DFT results

## LiTlGe7 [P-43m]
r²SCAN results
volume: 23.0 Å³/atom

## Li5Mg3GeN5 [P1]
r²SCAN results
volume: 10.2 Å³/atom

## monoclinic Cu$_2$PSe$_4$F [C2/m]
r2SCAN+rVV10 results
volume: 21.4 Å³/atom

## triclinic SnCrSeO$_4$ [P1]
r2SCAN+U+rVV10 results
volume: 13.6 Å³/atom